Calculated properties

formula, case, method, remark, result
adsorbate-free W(110) surface, "ordered monolayer of the carboxylic acid C3H6O2 (R-COOH → RCOO* + ½ H2, R = ethyl), 3.54 molecules per nm², 1 per cell", rev-vdW-DF2, "a carboxylate has bent over, and binds through its carbon too", mean number of bonds to the surface 6 per molecule; mean bond length from the molecule's O to the surface's W 2.19 Å; mean bond length from the molecule's C to the surface's W 2.43 Å
adsorbate-free Cu(111) surface, "ordered monolayer of the thiol C2H6S (R-SH → RS* + ½ H2, R = ethyl), 4.55 molecules per nm², 1 per cell", rev-vdW-DF2, without the metal adatoms that real thiolates bind, mean number of bonds to the surface 3 per molecule; mean bond length from the molecule's S to the surface's Cu 2.42 Å
unfunctionalized TiN(100), "ordered monolayer of the phosphonic acid C12H11O3P (R-PO(OH)2 → RPO3H* + ½ H2, R = biphenyl-4-yl), 3.2 molecules per nm², 2 per cell", rev-vdW-DF2, -, mean number of bonds to the surface 2 per molecule; mean bond length from the molecule's O to the surface's Ti 2.08 Å
bare m-WO₃(001) surface, "ordered monolayer of the phosphonic acid C6H7O3P (R-PO(OH)2 → RPO3H* + H*, R = phenyl, H* on a surface anion), 1.84 molecules per nm², 1 per cell", rev-vdW-DF2, "protons moved, so the layer isn't quite the equation's product", mean number of bonds to the surface 1 per molecule; bond length from the molecule's O to the surface's W 2.12 Å
adsorbate-free Ru(0001) surface, "ordered monolayer of the carboxylic acid C7H6O2 (R-COOH → RCOO* + ½ H2, R = phenyl), 3.17 molecules per nm², 1 per cell", rev-vdW-DF2, -, mean number of bonds to the surface 2 per molecule; mean bond length from the molecule's O to the surface's Ru 2.09 Å
bare anatase TiO₂(101) slab, "ordered monolayer of the amine C6H7N (R-NH2 → RNH2*, R = phenyl), 2.58 molecules per nm², 1 per cell", rev-vdW-DF2, -, mean number of bonds to the surface 1 per molecule; bond length from the molecule's N to the surface's Ti 2.36 Å
clean alpha-Al₂O₃ (0001), "ordered monolayer of the carboxylic acid C3H6O2 (R-COOH → RCOO* + H*, R = ethyl, H* on a surface anion), 3.41 molecules per nm², 2 per cell", rev-vdW-DF2, "a surface atom has sunk, which raises the work function, and another form may be as low", mean number of bonds to the surface 1 per molecule; mean bond length from the molecule's O to the surface's Al 1.79 Å
unfunctionalized Cu₂O(111), "ordered monolayer of the thiol C6HF5S (R-SH → RS* + H*, R = pentafluorophenyl, H* on a surface anion), 2.15 molecules per nm², 2 per cell", rev-vdW-DF2, a non-stoichiometric surface may be more stable; includes a rearrangement of the surface, mean number of bonds to the surface 2.5 per molecule; mean bond length from the molecule's S to the surface's Cu 2.39 Å
adsorbate-free Ta(110) surface, "ordered monolayer of the thiol C2H6S (R-SH → RS* + ½ H2, R = ethyl), 5.21 molecules per nm², 2 per cell", rev-vdW-DF2, -, mean number of bonds to the surface 3.5 per molecule; mean bond length from the molecule's S to the surface's Ta 2.53 Å
bare m-HfO₂(001) surface, "ordered monolayer of the thiol C12H10S (R-SH → RS* + H*, R = biphenyl-4-yl, H* on a surface anion), 2.53 molecules per nm², 2 per cell", rev-vdW-DF2, includes a rearrangement of the surface, mean number of bonds to the surface 1 per molecule; mean bond length from the molecule's S to the surface's Hf 2.54 Å
adsorbate-free Pt(111) surface, "ordered monolayer of the thiol C12H10S (R-SH → RS* + ½ H2, R = biphenyl-4-yl), 5 molecules per nm², 2 per cell", rev-vdW-DF2, -, mean number of bonds to the surface 3 per molecule; mean bond length from the molecule's S to the surface's Pt 2.46 Å
adsorbate-free Ag(111) surface, "ordered monolayer of the thiol C6H6S (R-SH → RS* + ½ H2, R = phenyl), 3.97 molecules per nm², 2 per cell", rev-vdW-DF2, without the metal adatoms that real thiolates bind, mean number of bonds to the surface 3 per molecule; mean bond length from the molecule's S to the surface's Ag 2.67 Å
adsorbate-free Co(0001) surface, "ordered monolayer of the thiol C2H6S (R-SH → RS* + ½ H2, R = ethyl), 3.81 molecules per nm², 1 per cell", rev-vdW-DF2, -, mean number of bonds to the surface 3 per molecule; mean bond length from the molecule's S to the surface's Co 2.23 Å
α-cristobalite SiO₂(101) surface with 4.9 single silanol groups per nm², "ordered monolayer of the silanetriol C12H12O3Si (O-H* + R-Si(OH)3 → O-Si(OH)2R* + H2O, R = biphenyl-4-yl), 2.45 molecules per nm², 1 per cell", rev-vdW-DF2, the silanes aren't cross-linked, mean number of bonds to the surface 1 per molecule; bond length from the molecule's Si to the surface's O 1.62 Å
bare m-ZrO₂(-111) surface, "ordered monolayer of the thiol C12H10S (R-SH → RS* + H*, R = biphenyl-4-yl, H* on a surface anion), 4.51 molecules per nm², 2 per cell", rev-vdW-DF2, "protons moved, so the layer isn't quite the equation's product", mean number of bonds to the surface 1 per molecule; mean bond length from the molecule's S to the surface's Zr 2.83 Å